TaWMo2S8 (P3m1) (on the lattice of TaWV2S8) was studied in r2SCAN+rVV10, where its average DOS within approximately ±0.4 eV of the Fermi level equals 0.176 states/eV per atom.
Within r2SCAN+rVV10, TiCrSi3C5 (P3m1) is found to have a volume of 11.1 Å³/atom.
Within r2SCAN+D3(BJ), Al2GaInSb4 (Cm) is found to have a harmonic mean of the directional hole effective masses of 0.137 m0.
Within GGA-PBEsol, SnGe4C7 (P3m1) is found to have a calculated bandgap energy of 0.00 eV.
AlNb2C (R-3m) was studied in WC, where its enthalpy of formation equals -0.50 eV per atom.
Al2PdCuTa2 (C2/m) was studied in PBEsol+DMFT, where its largest long-lived d-shell local moment in the paramagnetic state equals 0.024 μ_B, its largest instantaneous d-shell magnetic moment equals 0.782 μ_B and its quasiparticle mass renormalization equals 1.005.
Within HSE06+D3(BJ), MgPb2I6 (C2/m) is found to have an electron effective mass of 0.38 m0.
RuMo2 (P4/mmm) was studied in GGA-PBEsol, where its volume equals 14.8 Å³/atom.
NbTaAl2O8 (Immm) was studied in GGA-PBEsol, where its incompressibility equals 223 GPa.
AgScSr2F8 (I4/mmm) was studied in PET-MAD-S 1.6+D3(BJ) (machine-learned potential), where its C44 equals 30.79 GPa, its Poisson's ratio from the Hill-averaged bulk and shear moduli equals 0.317, its longitudinal sound velocity vl (polycrystalline) equals 5.382 km s⁻¹, its transverse sound velocity vt of the polycrystalline aggregate equals 2.785 km s⁻¹ and its ΘD (elastic) equals 383.4 K.
Au2ThRb2Se4 (C2/m) (on the lattice of Rb2ThAu2Te4) was studied in GGA-PBEsol (remark: doubtful), where its one-third of the trace of the high-frequency dielectric tensor equals 5.988 and its long-wavelength index of refraction (isotropic average) equals 2.447.
ZrTiGe2As2 (P4mm) was studied in HSE06, where its volume equals 17.5 Å³/atom.